Relaxed structures from a DFT study of Al on Si's site next to P on Si's site in Si2N2O (Cmc21)

They can include metastable forms and reference structures, such as a clean host or a free molecule. Learned potentials proposed many of the starting structures, and made any amorphous part.

A periodic cell (AlN64O32PSi62, charge +1, net moment 1 μB), relaxed in HSE06:
160
Lattice="-4.4433 -8.2584 -9.7141 4.4433 8.2584 -9.7141 13.33 2.7528 0" pbc="T T T"
N 6.395 2.078 -17.757
N 11.376 2.072 -17.759
N 1.932 -0.678 -17.749
O 8.883 1.14 -17.252
O 13.319 3.901 -17.22
Si 1.561 0.83 -17.001
Si 7.309 0.825 -17.007
Si 10.45 0.82 -17.025
Si 11.74 3.589 -17.013
N 10.842 0.665 -15.353
N 2.473 -2.061 -15.316
N 1.937 0.682 -15.317
N 6.95 0.683 -15.33
N 2.496 3.416 -15.301
N 6.39 3.438 -15.328
N 11.362 3.435 -15.335
O 8.897 -1.143 -14.802
O 4.456 1.588 -14.806
O 8.879 4.371 -14.846
O -0.009 -1.146 -14.669
Si 1.578 -0.816 -14.562
Si 7.321 -0.824 -14.572
Si 10.469 -0.842 -14.581
Si 2.892 1.907 -14.583
Si 6.033 1.928 -14.577
Si 11.736 1.922 -14.636
Si 7.312 4.69 -14.582
Si 10.446 4.712 -14.586
N 2.479 -3.404 -12.899
N 6.397 -3.438 -12.896
N 6.959 -0.676 -12.897
N 10.856 -0.686 -12.899
N 2.023 -0.626 -12.874
N 2.558 2.01 -12.858
N 11.339 2.041 -12.923
N 6.405 2.079 -12.905
N 6.94 4.835 -12.907
N 10.819 4.882 -12.946
N 15.273 7.548 -12.886
O 0.004 -4.356 -12.381
O 4.472 -1.598 -12.381
O 8.897 1.164 -12.39
O 4.451 3.881 -12.394
O 13.55 3.869 -12.406
O 8.863 6.695 -12.362
Si -1.559 -4.698 -12.132
Si 1.577 -4.672 -12.14
Si 2.921 -1.938 -12.123
Si 6.048 -1.928 -12.143
P 1.686 0.812 -12.149
Si 7.311 0.835 -12.146
Si 10.426 0.767 -12.1
Si 2.889 3.588 -12.125
Si 6.033 3.587 -12.147
Al 11.848 3.687 -12.078
Si 7.302 6.344 -12.14
Si 10.432 6.347 -12.148
N 2.014 0.665 -10.551
N -1.944 -4.832 -10.463
N 1.951 -4.823 -10.47
N 6.931 -4.831 -10.472
N 2.506 -2.074 -10.471
N 6.412 -2.071 -10.473
N 6.952 0.687 -10.476
N 10.86 0.672 -10.455
N 2.495 3.425 -10.47
N 6.396 3.44 -10.473
N 6.921 6.187 -10.469
N 10.829 6.181 -10.473
N 11.384 8.94 -10.47
N 15.278 8.928 -10.469
N 11.407 3.447 -10.354
O 4.446 -3.888 -9.966
O 0.005 -1.13 -9.985
O 8.901 -1.131 -9.961
O 4.462 1.602 -9.955
O 4.436 7.112 -9.953
O 13.323 7.099 -9.956
O 0.002 -6.652 -9.948
O 8.88 4.37 -9.942
Si -1.57 -6.343 -9.706
Si 1.575 -6.335 -9.714
Si 2.875 -3.589 -9.708
Si 6.02 -3.578 -9.723
Si 1.571 -0.847 -9.728
Si 7.326 -0.822 -9.718
Si 10.473 -0.84 -9.692
Si 2.904 1.938 -9.713
Si 6.038 1.932 -9.714
Si 11.759 1.944 -9.676
Si 7.312 4.687 -9.709
Si 10.455 4.676 -9.685
Si 6.007 7.43 -9.712
Si 11.746 7.424 -9.718
Si 14.89 7.425 -9.716
Si 16.195 10.18 -9.719
N 6.386 -3.426 -8.052
N 1.952 -0.662 -8.071
N 6.94 -0.669 -8.054
N 2.48 2.066 -8.061
N -1.949 -6.191 -8.03
N 2.486 -3.425 -8.046
N 10.834 -0.696 -8.02
N 11.408 2.044 -7.998
N 6.409 2.081 -8.044
N 6.929 4.837 -8.035
N 10.806 4.829 -8.005
N 11.371 7.577 -8.043
N 15.278 7.569 -8.05
O 4.438 -1.595 -7.551
O -0.003 -4.364 -7.511
O 8.897 1.142 -7.523
O 4.441 3.882 -7.537
O 13.319 3.907 -7.519
O 8.875 6.676 -7.494
Si -1.57 -4.687 -7.268
Si 1.573 -4.675 -7.285
Si 2.869 -1.914 -7.296
Si 6.012 -1.91 -7.306
Si 1.557 0.831 -7.287
Si 7.324 0.833 -7.286
Si 10.464 0.816 -7.263
Si 2.87 3.574 -7.294
Si 6.018 3.583 -7.287
Si 11.744 3.581 -7.274
Si 7.305 6.343 -7.281
Si 10.448 6.341 -7.269
N 2.485 -2.063 -5.627
N 6.391 -2.056 -5.643
N 1.951 0.68 -5.622
N 6.946 0.689 -5.616
N 10.831 0.664 -5.591
N 2.5 3.425 -5.62
N 6.386 3.442 -5.612
N 11.369 3.428 -5.602
N 10.838 6.193 -5.599
O 8.88 -1.162 -5.083
O -0.006 -1.142 -5.107
O 4.45 1.605 -5.09
O 8.879 4.382 -5.086
Si 1.564 -0.825 -4.86
Si 7.305 -0.824 -4.858
Si 2.877 1.915 -4.858
Si 6.023 1.928 -4.856
Si 11.753 1.92 -4.852
Si 7.307 4.683 -4.857
Si 10.458 4.681 -4.852
Si 10.448 -0.839 -4.844
N 1.932 -0.679 -3.188
N 6.917 -0.664 -3.19
N 2.493 2.068 -3.185
N 6.409 2.09 -3.187
N 11.386 2.058 -3.178
O 8.89 1.132 -2.673
O 13.327 3.905 -2.663
Si 1.566 0.826 -2.425
Si 7.314 0.831 -2.429
Si 10.458 0.817 -2.426
Si 11.758 3.571 -2.428
N 1.946 0.68 -0.752

A periodic cell (AlN64O32PSi62), relaxed in HSE06:
160
Lattice="-4.4433 -8.2584 -9.7141 4.4433 8.2584 -9.7141 13.33 2.7528 0" pbc="T T T"
N 1.939 -0.678 -17.751
N 6.403 2.08 -17.757
N 11.377 2.071 -17.758
O 8.892 1.138 -17.249
O 13.323 3.9 -17.227
Si 1.563 0.831 -17.002
Si 7.32 0.827 -17.005
Si 10.464 0.821 -17.002
Si 11.746 3.579 -16.991
N 2.496 -2.056 -15.314
N 1.957 0.686 -15.325
N 6.95 0.682 -15.331
N 10.852 0.658 -15.343
N 2.499 3.419 -15.304
N 6.396 3.438 -15.327
N 11.367 3.429 -15.326
O 8.883 4.379 -14.853
O 8.888 -1.153 -14.828
O 0.005 -1.129 -14.812
O 4.464 1.598 -14.8
Si 1.562 -0.814 -14.584
Si 7.322 -0.828 -14.574
Si 10.461 -0.839 -14.572
Si 2.898 1.909 -14.583
Si 6.043 1.928 -14.571
Si 11.742 1.915 -14.559
Si 7.321 4.689 -14.582
Si 10.457 4.698 -14.571
N 2.467 -3.399 -12.902
N 6.393 -3.437 -12.897
N 6.949 -0.679 -12.901
N 10.813 -0.718 -12.896
N 1.989 -0.621 -12.882
N 2.558 2.009 -12.861
N 11.413 1.999 -12.915
N 6.417 2.074 -12.901
N 6.946 4.834 -12.906
N 10.819 4.896 -12.939
N 15.28 7.551 -12.889
O -0.009 -4.364 -12.38
O 4.458 -1.598 -12.387
O 8.905 1.133 -12.37
O 4.456 3.875 -12.391
O 13.532 3.921 -12.39
O 8.868 6.708 -12.354
P 1.653 0.823 -12.155
Si 10.443 6.345 -12.152
Si -1.583 -4.692 -12.141
Si 1.563 -4.667 -12.142
Si 2.9 -1.927 -12.132
Si 6.036 -1.925 -12.146
Si 7.339 0.826 -12.143
Si 10.489 0.817 -12.147
Si 2.891 3.584 -12.128
Si 6.042 3.581 -12.147
Al 11.802 3.601 -12.129
Si 7.31 6.343 -12.139
N 2.009 0.666 -10.557
N -1.95 -4.835 -10.466
N 1.947 -4.818 -10.472
N 6.928 -4.831 -10.474
N 2.503 -2.07 -10.475
N 6.4 -2.072 -10.474
N 6.945 0.68 -10.475
N 10.852 0.671 -10.461
N 2.494 3.427 -10.472
N 6.401 3.437 -10.472
N 6.919 6.184 -10.47
N 10.826 6.193 -10.47
N 11.388 8.949 -10.47
N 15.285 8.929 -10.472
N 11.41 3.447 -10.364
O 4.443 -3.89 -9.96
O 0.005 -1.135 -9.963
O 4.459 1.606 -9.955
O 4.437 7.116 -9.953
O 13.326 7.11 -9.956
O 0.003 -6.651 -9.943
O 8.893 -1.151 -9.946
O 8.885 4.377 -9.939
Si -1.572 -6.338 -9.711
Si 1.576 -6.331 -9.714
Si 2.872 -3.585 -9.713
Si 6.02 -3.58 -9.717
Si 1.566 -0.843 -9.73
Si 7.323 -0.826 -9.716
Si 10.467 -0.829 -9.709
Si 2.898 1.936 -9.718
Si 6.039 1.928 -9.716
Si 11.748 1.938 -9.695
Si 7.318 4.686 -9.709
Si 10.469 4.676 -9.7
Si 6.01 7.43 -9.712
Si 11.746 7.429 -9.719
Si 14.893 7.429 -9.714
Si 16.195 10.183 -9.712
N 1.961 -0.66 -8.073
N 6.933 -0.671 -8.051
N 2.478 2.066 -8.065
N -1.948 -6.192 -8.034
N 2.482 -3.423 -8.049
N 6.394 -3.432 -8.049
N 10.833 -0.696 -8.028
N 11.404 2.045 -8.006
N 6.408 2.079 -8.045
N 6.929 4.836 -8.035
N 10.814 4.831 -8.013
N 11.375 7.581 -8.043
N 15.282 7.571 -8.05
O -0.002 -4.368 -7.509
O 4.441 -1.604 -7.548
O 8.895 1.138 -7.521
O 4.44 3.876 -7.536
O 13.322 3.902 -7.516
O 8.88 6.672 -7.509
Si -1.573 -4.686 -7.275
Si 1.575 -4.676 -7.284
Si 2.871 -1.915 -7.297
Si 6.016 -1.92 -7.299
Si 1.561 0.829 -7.288
Si 7.321 0.828 -7.286
Si 10.465 0.815 -7.272
Si 2.865 3.574 -7.291
Si 6.017 3.582 -7.288
Si 11.744 3.577 -7.284
Si 7.311 6.343 -7.281
Si 10.453 6.339 -7.277
N 2.483 -2.066 -5.629
N 6.394 -2.058 -5.64
N 1.956 0.675 -5.623
N 6.945 0.689 -5.615
N 10.832 0.666 -5.597
N 2.49 3.417 -5.622
N 6.387 3.444 -5.614
N 11.369 3.43 -5.607
N 10.828 6.193 -5.603
O 8.881 -1.156 -5.08
O -0.007 -1.141 -5.108
O 4.451 1.606 -5.093
O 8.878 4.368 -5.079
Si 1.565 -0.828 -4.861
Si 7.303 -0.827 -4.855
Si 2.875 1.916 -4.858
Si 6.023 1.93 -4.857
Si 11.751 1.922 -4.858
Si 7.306 4.686 -4.857
Si 10.457 4.681 -4.855
Si 10.451 -0.838 -4.848
N 1.929 -0.686 -3.188
N 6.918 -0.652 -3.189
N 2.5 2.055 -3.185
N 6.411 2.097 -3.189
N 11.386 2.06 -3.182
O 8.894 1.138 -2.671
O 13.327 3.9 -2.662
Si 1.569 0.822 -2.427
Si 7.315 0.838 -2.431
Si 10.462 0.818 -2.427
Si 11.756 3.573 -2.429
N 1.95 0.676 -0.754

A periodic cell (AlN64O32PSi62, charge -2), relaxed in HSE06:
160
Lattice="-4.4433 -8.2584 -9.7141 4.4433 8.2584 -9.7141 13.33 2.7528 0" pbc="T T T"
N 1.954 -0.682 -17.764
N 11.384 2.068 -17.768
N 6.403 2.088 -17.744
O 13.338 3.89 -17.258
O 8.899 1.149 -17.24
Si 1.579 0.827 -16.996
Si 7.33 0.846 -16.983
Si 10.479 0.814 -17
Si 11.768 3.562 -16.977
N 2.49 -2.102 -15.354
N 10.879 0.642 -15.367
N 2.478 3.455 -15.367
N 1.978 0.678 -15.34
N 6.946 0.696 -15.313
N 6.44 3.443 -15.318
N 11.404 3.419 -15.323
O 0.012 -1.148 -14.874
O 4.458 1.655 -14.896
O 8.872 -1.144 -14.838
O 8.945 4.367 -14.703
Si 1.573 -0.846 -14.577
Si 7.312 -0.819 -14.565
Si 10.453 -0.821 -14.574
Si 6.017 1.94 -14.572
Si 2.881 1.951 -14.593
Si 11.763 1.908 -14.499
Si 10.546 4.629 -14.473
Si 7.367 4.672 -14.541
N 2.023 -0.765 -12.963
N 11.282 1.987 -12.96
N 2.563 2.144 -12.953
N 2.517 -3.476 -12.897
N 6.417 -3.438 -12.913
N 10.747 -0.753 -12.888
N 6.905 -0.686 -12.901
N 6.342 2.068 -12.887
N 6.947 4.814 -12.881
N 15.297 7.613 -12.923
N 10.929 4.915 -12.819
O 13.232 3.64 -12.612
O -0.019 -4.359 -12.384
O 8.854 6.686 -12.413
O 4.46 -1.672 -12.343
O 8.823 1.097 -12.339
O 4.454 3.99 -12.325
Si -1.601 -4.68 -12.156
Si 2.871 -1.95 -12.154
Al 1.592 0.809 -12.179
Si 10.439 0.848 -12.199
Si 2.878 3.597 -12.161
Si 1.554 -4.67 -12.141
Si 6.028 -1.946 -12.135
Si 7.27 0.816 -12.128
Si 6.005 3.584 -12.128
Si 7.297 6.326 -12.14
Si 10.422 6.407 -12.123
P 12.303 4.55 -11.771
N -1.962 -4.818 -10.478
N 1.938 -4.808 -10.464
N 6.935 -4.833 -10.479
N 2.495 -2.074 -10.468
N 6.419 -2.095 -10.465
N 6.88 0.656 -10.457
N 10.813 0.72 -10.499
N 2.464 3.437 -10.488
N 6.404 3.417 -10.464
N 11.496 3.591 -10.475
N 6.941 6.175 -10.466
N 15.283 8.941 -10.484
N 11.381 8.98 -10.459
N 1.921 0.685 -10.389
N 10.703 6.285 -10.415
O 4.449 7.117 -9.967
O -0.003 -6.633 -9.939
O 4.447 -3.904 -9.936
O -0.002 -1.162 -9.949
O 8.887 -1.124 -9.937
O 4.422 1.649 -9.944
O 8.893 4.327 -9.939
O 13.299 7.165 -9.924
Si 11.761 2.003 -9.834
Si -1.582 -6.318 -9.719
Si 1.567 -6.307 -9.699
Si 2.871 -3.567 -9.711
Si 6.024 -3.591 -9.7
Si 1.567 -0.819 -9.708
Si 7.311 -0.836 -9.7
Si 10.467 -0.779 -9.745
Si 2.833 1.925 -9.714
Si 5.994 1.919 -9.704
Si 7.322 4.66 -9.715
Si 10.451 4.715 -9.702
Si 6.022 7.428 -9.714
Si 14.888 7.43 -9.728
Si 11.726 7.469 -9.696
Si 16.202 10.179 -9.717
N -1.957 -6.176 -8.052
N 10.859 -0.653 -8.073
N 11.351 2.12 -8.12
N 15.283 7.57 -8.064
N 2.508 -3.432 -8.033
N 6.406 -3.446 -8.032
N 1.943 -0.704 -8.015
N 6.937 -0.697 -8.023
N 2.501 2.076 -8.025
N 6.384 2.062 -8.033
N 6.937 4.813 -8.05
N 10.827 4.862 -8.027
N 11.366 7.609 -8.021
O 0.012 -4.357 -7.514
O 4.46 -1.622 -7.489
O 8.882 1.14 -7.53
O 4.444 3.903 -7.508
O 13.335 3.902 -7.52
O 8.876 6.663 -7.532
Si -1.574 -4.659 -7.31
Si 1.586 -4.666 -7.269
Si 2.881 -1.929 -7.268
Si 1.578 0.821 -7.29
Si 7.312 0.817 -7.28
Si 10.474 0.86 -7.336
Si 2.865 3.583 -7.28
Si 6.015 3.575 -7.282
Si 11.754 3.594 -7.323
Si 7.307 6.324 -7.293
Si 10.448 6.359 -7.275
Si 6.034 -1.953 -7.247
N 10.843 0.702 -5.653
N 2.518 -2.084 -5.591
N 6.422 -2.1 -5.578
N 1.954 0.667 -5.611
N 6.931 0.674 -5.609
N 2.478 3.419 -5.612
N 6.405 3.42 -5.616
N 11.388 3.443 -5.639
N 10.82 6.203 -5.606
O 0.003 -1.151 -5.113
O 8.888 -1.114 -5.069
O 4.443 1.607 -5.105
O 8.896 4.35 -5.097
Si 1.577 -0.84 -4.86
Si 10.469 -0.807 -4.878
Si 2.867 1.919 -4.861
Si 6.014 1.922 -4.854
Si 11.76 1.936 -4.882
Si 7.318 4.671 -4.859
Si 10.467 4.681 -4.869
Si 7.309 -0.828 -4.835
N 1.92 -0.699 -3.18
N 6.916 -0.624 -3.169
N 2.516 2.042 -3.183
N 6.374 2.081 -3.18
N 11.386 2.083 -3.206
O 8.89 1.178 -2.661
O 13.338 3.902 -2.658
Si 1.58 0.819 -2.43
Si 10.466 0.842 -2.441
Si 7.315 0.865 -2.416
Si 11.765 3.579 -2.434
N 1.963 0.674 -0.761

A periodic cell (AlN64O32PSi62, charge +1, net moment 1 μB), relaxed in DD-r2SCAN (31.1% exact exchange):
160
Lattice="-4.4162 -8.2106 -9.6588 4.4162 8.2106 -9.6588 13.2486 2.7369 0" pbc="T T T"
N 6.351 2.063 -17.655
N 11.311 2.057 -17.655
N 1.913 -0.677 -17.645
O 8.828 1.135 -17.158
O 13.235 3.881 -17.125
Si 1.549 0.826 -16.904
Si 7.264 0.821 -16.911
Si 10.384 0.814 -16.928
Si 11.667 3.57 -16.917
N 10.771 0.662 -15.263
N 2.463 -2.048 -15.227
N 1.919 0.679 -15.228
N 6.911 0.681 -15.241
N 2.486 3.398 -15.211
N 6.344 3.419 -15.239
N 11.296 3.416 -15.245
O 8.824 4.343 -14.77
O 8.842 -1.139 -14.727
O 4.428 1.575 -14.723
O -0.008 -1.142 -14.584
Si 11.668 1.91 -14.562
Si 1.569 -0.813 -14.478
Si 7.278 -0.821 -14.491
Si 10.403 -0.84 -14.497
Si 2.874 1.894 -14.499
Si 5.994 1.916 -14.494
Si 7.267 4.661 -14.5
Si 10.379 4.686 -14.501
N 10.738 4.851 -12.869
N 2.468 -3.386 -12.824
N 6.353 -3.42 -12.821
N 6.926 -0.674 -12.823
N 10.779 -0.69 -12.823
N 2.008 -0.624 -12.799
N 2.543 1.996 -12.784
N 11.279 2.024 -12.847
N 6.361 2.064 -12.83
N 6.904 4.804 -12.832
N 15.174 7.502 -12.81
O 0.002 -4.329 -12.313
O 4.447 -1.586 -12.315
O 8.846 1.167 -12.326
O 13.465 3.843 -12.338
O 4.423 3.858 -12.328
O 8.807 6.664 -12.294
Si -1.551 -4.673 -12.063
Si 1.565 -4.644 -12.071
Si 2.905 -1.927 -12.054
Si 6.012 -1.915 -12.075
P 1.674 0.807 -12.08
Si 7.271 0.832 -12.078
Si 2.871 3.567 -12.056
Si 5.995 3.566 -12.079
Si 7.257 6.308 -12.071
Si 10.366 6.312 -12.081
Si 10.358 0.752 -12.026
Al 11.775 3.679 -12.006
N 1.995 0.664 -10.49
N -1.927 -4.805 -10.401
N 1.933 -4.793 -10.409
N 6.893 -4.802 -10.411
N 2.496 -2.06 -10.41
N 6.368 -2.057 -10.413
N 6.917 0.686 -10.416
N 10.79 0.666 -10.393
N 2.486 3.406 -10.409
N 6.35 3.421 -10.413
N 10.757 6.146 -10.413
N 6.882 6.152 -10.408
N 11.32 8.89 -10.409
N 15.178 8.878 -10.408
N 11.338 3.427 -10.294
O 0.002 -6.619 -9.894
O 4.417 -3.867 -9.914
O 0.004 -1.125 -9.935
O 8.847 -1.129 -9.908
O 4.435 1.588 -9.903
O 8.823 4.342 -9.889
O 4.407 7.068 -9.899
O 13.241 7.054 -9.903
Si -1.559 -6.309 -9.65
Si 1.565 -6.3 -9.659
Si 2.858 -3.57 -9.654
Si 5.981 -3.558 -9.669
Si 1.56 -0.843 -9.673
Si 7.283 -0.818 -9.663
Si 2.887 1.925 -9.657
Si 6.001 1.919 -9.66
Si 7.266 4.659 -9.654
Si 5.968 7.386 -9.657
Si 11.674 7.379 -9.663
Si 14.798 7.38 -9.661
Si 16.096 10.12 -9.663
Si 10.409 -0.84 -9.635
Si 11.687 1.93 -9.622
Si 10.388 4.649 -9.63
N -1.933 -6.159 -7.982
N 2.475 -3.408 -7.998
N 6.34 -3.408 -8.005
N 1.932 -0.661 -8.024
N 6.903 -0.667 -8.007
N 10.762 -0.695 -7.972
N 11.344 2.029 -7.952
N 2.47 2.051 -8.014
N 6.364 2.066 -7.998
N 6.89 4.807 -7.988
N 10.734 4.798 -7.959
N 11.306 7.53 -7.996
N 15.179 7.522 -8.002
O -0.004 -4.337 -7.472
O 4.409 -1.582 -7.511
O 8.843 1.137 -7.485
O 4.413 3.861 -7.498
O 13.236 3.887 -7.48
O 8.819 6.639 -7.456
Si 2.851 -1.903 -7.255
Si 5.973 -1.897 -7.264
Si 2.852 3.553 -7.252
Si -1.56 -4.661 -7.226
Si 1.562 -4.648 -7.244
Si 1.546 0.826 -7.246
Si 7.28 0.828 -7.245
Si 10.399 0.811 -7.222
Si 5.979 3.562 -7.245
Si 11.672 3.56 -7.233
Si 7.26 6.306 -7.24
Si 10.383 6.304 -7.228
N 2.474 -2.049 -5.594
N 6.346 -2.041 -5.61
N 1.933 0.677 -5.588
N 6.909 0.687 -5.583
N 10.759 0.662 -5.558
N 2.49 3.405 -5.586
N 6.341 3.424 -5.579
N 11.303 3.41 -5.569
N 10.765 6.159 -5.566
O 8.825 -1.159 -5.057
O -0.007 -1.139 -5.083
O 4.423 1.592 -5.066
O 8.824 4.353 -5.06
Si 1.552 -0.822 -4.833
Si 7.261 -0.82 -4.831
Si 10.383 -0.836 -4.817
Si 2.86 1.902 -4.83
Si 5.985 1.916 -4.829
Si 11.681 1.908 -4.825
Si 7.262 4.654 -4.829
Si 10.393 4.653 -4.825
N 1.912 -0.679 -3.168
N 6.88 -0.662 -3.171
N 11.321 2.044 -3.158
N 2.485 2.05 -3.165
N 6.364 2.076 -3.168
O 8.835 1.128 -2.662
O 13.245 3.885 -2.65
Si 1.556 0.82 -2.412
Si 7.269 0.827 -2.416
Si 10.393 0.813 -2.412
Si 11.687 3.551 -2.414
N 1.929 0.676 -0.746

A periodic cell (AlN64O32PSi62), relaxed in DD-r2SCAN (31.1% exact exchange):
160
Lattice="-4.4162 -8.2106 -9.6588 4.4162 8.2106 -9.6588 13.2486 2.7369 0" pbc="T T T"
N 6.358 2.066 -17.654
N 11.312 2.058 -17.655
N 1.921 -0.676 -17.647
O 8.838 1.134 -17.153
O 13.241 3.881 -17.131
Si 1.552 0.827 -16.905
Si 7.276 0.823 -16.908
Si 10.399 0.817 -16.904
Si 11.674 3.559 -16.893
N 10.78 0.657 -15.253
N 2.485 -2.041 -15.225
N 1.939 0.685 -15.236
N 6.912 0.681 -15.242
N 2.488 3.402 -15.215
N 6.351 3.42 -15.238
N 11.302 3.411 -15.237
O 8.828 4.352 -14.772
O 0.005 -1.125 -14.732
O 8.833 -1.149 -14.747
O 4.437 1.587 -14.718
Si 1.552 -0.809 -14.501
Si 7.277 -0.823 -14.491
Si 10.395 -0.834 -14.488
Si 2.88 1.898 -14.5
Si 6.004 1.917 -14.487
Si 11.671 1.904 -14.476
Si 7.277 4.661 -14.498
Si 10.391 4.67 -14.487
N 10.744 4.865 -12.862
N 2.456 -3.381 -12.827
N 6.348 -3.419 -12.822
N 6.911 -0.676 -12.826
N 10.74 -0.716 -12.82
N 1.971 -0.618 -12.807
N 2.545 1.996 -12.786
N 11.35 1.985 -12.839
N 6.373 2.06 -12.825
N 6.908 4.804 -12.83
N 15.182 7.506 -12.814
O -0.01 -4.337 -12.313
O 4.43 -1.586 -12.32
O 8.851 1.13 -12.303
O 4.428 3.854 -12.324
O 13.449 3.902 -12.322
O 8.812 6.673 -12.286
Si -1.574 -4.664 -12.071
Si 1.551 -4.639 -12.072
Si 2.882 -1.914 -12.063
Si 5.998 -1.912 -12.076
P 1.642 0.82 -12.085
Si 7.295 0.823 -12.073
Si 10.424 0.813 -12.077
Si 2.873 3.565 -12.059
Si 6.003 3.561 -12.078
Al 11.732 3.582 -12.06
Si 7.265 6.308 -12.069
Si 10.377 6.309 -12.081
N 1.99 0.665 -10.495
N -1.933 -4.805 -10.404
N 1.928 -4.788 -10.411
N 6.89 -4.801 -10.413
N 2.492 -2.055 -10.414
N 6.355 -2.058 -10.412
N 6.908 0.678 -10.413
N 10.78 0.669 -10.398
N 2.483 3.409 -10.411
N 6.355 3.419 -10.41
N 6.881 6.151 -10.408
N 10.753 6.16 -10.407
N 11.323 8.9 -10.408
N 15.185 8.88 -10.41
N 11.344 3.429 -10.303
O 0.003 -6.615 -9.889
O 4.415 -3.869 -9.906
O 0.004 -1.13 -9.909
O 8.838 -1.147 -9.892
O 4.431 1.595 -9.902
O 8.829 4.35 -9.885
O 4.409 7.074 -9.899
O 13.243 7.067 -9.902
Si -1.562 -6.302 -9.655
Si 1.565 -6.295 -9.658
Si 2.854 -3.564 -9.657
Si 5.981 -3.559 -9.661
Si 1.555 -0.839 -9.674
Si 7.278 -0.822 -9.66
Si 10.401 -0.825 -9.653
Si 2.88 1.925 -9.662
Si 6 1.916 -9.661
Si 7.273 4.659 -9.654
Si 5.971 7.386 -9.656
Si 11.675 7.386 -9.663
Si 14.801 7.386 -9.658
Si 16.096 10.124 -9.657
Si 11.677 1.926 -9.64
Si 10.403 4.648 -9.645
N -1.931 -6.157 -7.987
N 2.471 -3.405 -8.001
N 6.349 -3.414 -8.001
N 1.944 -0.658 -8.025
N 6.896 -0.669 -8.003
N 10.76 -0.694 -7.98
N 11.339 2.031 -7.958
N 2.467 2.053 -8.017
N 6.362 2.065 -7.997
N 6.891 4.807 -7.988
N 10.742 4.801 -7.966
N 11.31 7.535 -7.995
N 15.183 7.526 -8.002
O -0.002 -4.34 -7.47
O 4.413 -1.592 -7.507
O 8.84 1.135 -7.481
O 4.412 3.856 -7.497
O 13.239 3.882 -7.476
O 8.824 6.636 -7.47
Si 2.854 -1.903 -7.255
Si 5.978 -1.908 -7.256
Si -1.564 -4.657 -7.234
Si 1.564 -4.648 -7.242
Si 1.55 0.826 -7.246
Si 7.277 0.825 -7.244
Si 10.4 0.811 -7.231
Si 2.848 3.555 -7.248
Si 5.978 3.563 -7.246
Si 11.672 3.558 -7.242
Si 7.266 6.307 -7.24
Si 10.387 6.304 -7.235
N 2.472 -2.051 -5.594
N 6.349 -2.044 -5.605
N 1.938 0.673 -5.589
N 6.907 0.688 -5.581
N 10.76 0.664 -5.563
N 2.48 3.4 -5.588
N 6.341 3.427 -5.58
N 11.303 3.413 -5.573
N 10.756 6.16 -5.569
O 8.827 -1.151 -5.054
O -0.008 -1.136 -5.083
O 4.423 1.595 -5.067
O 8.823 4.341 -5.053
Si 1.554 -0.823 -4.833
Si 7.258 -0.822 -4.827
Si 10.386 -0.833 -4.82
Si 2.858 1.904 -4.829
Si 5.985 1.919 -4.829
Si 11.68 1.911 -4.83
Si 7.261 4.659 -4.829
Si 10.391 4.653 -4.827
N 1.91 -0.684 -3.167
N 6.88 -0.65 -3.169
N 2.489 2.041 -3.165
N 11.32 2.047 -3.162
N 6.366 2.084 -3.168
O 8.839 1.133 -2.659
O 13.244 3.881 -2.649
Si 1.558 0.819 -2.413
Si 7.27 0.834 -2.416
Si 10.397 0.814 -2.413
Si 11.684 3.554 -2.415
N 1.933 0.675 -0.748
